Calculated properties

Within r2SCAN, Lu4HfO8 (Cmc21) is found to have an energy of formation of -3.81 eV/atom.
rhombohedral ZnInAl<sub>3</sub>As<sub>4</sub>Se (R3m) was studied in HSE06, where its energy of formation equals -0.58 eV/atom.
monoclinic Bi<sub>2</sub>Ge<sub>4</sub>Se<sub>7</sub> (Cm) was studied in r2SCAN+D4, where its energy of formation equals -0.28 eV/atom.
Ag$_3$Br$_3$IOY (P4/nmm) was studied in r2SCAN, where its energy of formation equals -1.31 eV/atom.
Within r2SCAN, tetragonal Sr<sub>17</sub>LaCoTi<sub>6</sub>Ge<sub>2</sub>O<sub>36</sub> (I4mm) is found to have an energy of formation of -3.12 eV/atom.
Within r2SCAN, monoclinic ZrNF (P2<sub>1</sub>/c) is found to have an energy of formation of -2.84 eV/atom.
Within r2SCAN, tetragonal Sc<sub>2</sub>ON (P4/mmm) is found to have an energy of formation of -2.75 eV/atom.
Within r2SCAN, K6NaCaSc(CN2)6 (R3m) is found to have an energy of formation of -0.76 eV/atom.
Within r2SCAN, tetragonal Nb<sub>3</sub>Re<sub>4</sub>Al<sub>2</sub> (I4/mmm) is found to have an energy of formation of -0.37 eV/atom.
monoclinic LiDy<sub>6</sub>VO<sub>12</sub> (Cm) was studied in r2SCAN, where its energy of formation equals -3.53 eV/atom.
Within HSE06, GaAs is found to have an energy of formation of -0.45 eV/atom. When it is measured, the formation enthalpy is -17.7 kcal/mol (298 K).
trigonal ordered ZnHf<sub>0.5</sub>Ti<sub>0.5</sub>N<sub>2</sub> (P3m1) was studied in r2SCAN, where its energy of formation equals -1.07 eV/atom.
Within r2SCAN+rVV10, CaAl3(NO2)F12 (Cmcm) is found to have an energy of formation of -3.23 eV/atom.
orthorhombic BeGaAlO<sub>4</sub> (Pnma) was studied in r2SCAN, where its energy of formation equals -2.80 eV/atom.
Within r2SCAN, layered perovskite BaLa<sub>4</sub>Ti<sub>4</sub>O<sub>15</sub> is found to have an energy of formation of -3.59 eV/atom.
orthorhombic LiMgVO<sub>4</sub> (Imma) was studied in r2SCAN+U, where its energy of formation equals -2.67 eV/atom.